Within GGA-PBE, Ru2Rh in C2/c (remark: doubtful: it includes the strain energy of another functional's geometry) is found to have an enthalpy of formation of 0.04 eV/atom.
trigonal TiHf2Te6 in #164 was studied in vdW-DF-cx, where its enthalpy of formation equals -0.80 eV/atom.
hexagonal MoTaS2Se2 in #187 was studied in GGA-PBE (remark: doubtful: it includes the strain energy of another functional's geometry), where its enthalpy of formation equals -0.82 eV/atom.
monoclinic CrW2Ta2Ti in #12 was studied in GGA-PBE, where its enthalpy of formation equals -0.06 eV/atom.
Within revPBE, triclinic Au4Co in #2 (remark: doubtful: it includes the strain energy of another functional's geometry) is found to have an enthalpy of formation of 0.23 eV/atom.
Within GGA-PBEsol, MgAgAs-type PtTiGe is found to have an enthalpy of formation of -0.90 eV/atom.
Within r²SCAN+rVV10, cubic TlFeCo2 in #225 (remark: doubtful: it includes the strain energy of another functional's geometry) is found to have an enthalpy of formation of 0.31 eV/atom.
rhombohedral Al2Sc2C2Ge in #160 was studied in GGA-PBEsol, where its enthalpy of formation equals 0.06 eV/atom.
orthorhombic NiGe2 (nickel digermanide) in #64 was studied in MACE-MPA-0 (machine-learned potential), where its enthalpy of formation equals -0.17 eV/atom.
Within r²SCAN, monoclinic Ti3NbHf2C6 in #12 is found to have an enthalpy of formation of -1.03 eV/atom.
Within PBE+D3(BJ), NaLiS2 in P3m1 (remark: doubtful: it includes the strain energy of another functional's geometry) is found to have an enthalpy of formation of -0.99 eV/atom.
Within r²SCAN, monoclinic Sn2Cu3Ni3 in #6 is found to have an enthalpy of formation of -0.06 eV/atom.
Within GGA-PBE, cubic Sn3SiGe4 in #215 (remark: doubtful: it includes the strain energy of another functional's geometry) is found to have an enthalpy of formation of 0.07 eV/atom.
Within PBE+D3(BJ), TiSnTe4 in P-3m1 is found to have an enthalpy of formation of -0.37 eV/atom.
monoclinic AlSc3InN5 in #8 was studied in GGA-PBEsol, where its enthalpy of formation equals -1.41 eV/atom.
trigonal CuAgPdSb in #156 was studied in GGA-PBEsol, where its enthalpy of formation equals 0.10 eV/atom.
Within PET-OMat-S (machine-learned potential), tetragonal CuNiWTi in #99 is found to have an enthalpy of formation of 0.01 eV/atom.
Within MACE-MPA-0 (machine-learned potential), rhombohedral Sn2AuIrZr2 in #160 is found to have an enthalpy of formation of -0.66 eV/atom.
trigonal Ti3Ta3C4 in #156 was studied in r²SCAN (remark: doubtful: it includes the strain energy of another functional's geometry), where its enthalpy of formation equals -0.67 eV/atom.
Within GGA-PBEsol, Li8TiO6 in P63cm is found to have an enthalpy of formation of -2.23 eV/atom.
Within MACE-MPA-0 (machine-learned potential), ReNBr in P-6m2 (remark: doubtful: it includes the strain energy of another functional's geometry) is found to have an enthalpy of formation of 0.76 eV/atom.
rhombohedral BiScO3 (bismuth scandate) in #160 was studied in TPSS (remark: doubtful: it includes the strain energy of another functional's geometry), where its enthalpy of formation equals -2.40 eV/atom.
orthorhombic Fe2NaK2F7 in #68 was studied in PBE+U, where its enthalpy of formation equals -2.80 eV/atom.
TaNbO5 in P2/m was studied in LDA (remark: doubtful: it includes the strain energy of another functional's geometry), where its enthalpy of formation equals -2.97 eV/atom.
cubic AuPt7 in #225 was studied in GGA-PBEsol (remark: doubtful: it includes the strain energy of another functional's geometry), where its enthalpy of formation equals 0.05 eV/atom.
Within r²SCAN, rhombohedral YAlO3 (yttrium orthoaluminate) in #155 is found to have an enthalpy of formation of -3.38 eV/atom. When YAlO3 (perovskite, Pnma) is measured, the formation enthalpy is -1813.4 kJ/mol (298 K).
Al2NP in R3m was studied in GGA-PBEsol, where its enthalpy of formation equals -0.70 eV/atom.
Within rev-vdW-DF2, rhombohedral GaB3N2Sb2 in #160 is found to have an enthalpy of formation of 0.29 eV/atom.
Within GGA-PBE, monoclinic Al9NbZr2 in #12 is found to have an enthalpy of formation of -0.45 eV/atom.
Within GGA-PBE, trigonal In2CuAu6Pd in #156 is found to have an enthalpy of formation of -0.05 eV/atom.
Within GGA-PBEsol, rhombohedral PtZnSr3O6 in #167 (remark: doubtful: it includes the strain energy of another functional's geometry) is found to have an enthalpy of formation of -2.08 eV/atom.
Within rev-vdW-DF2, orthorhombic AlBSb2 in #51 is found to have an enthalpy of formation of 0.71 eV/atom.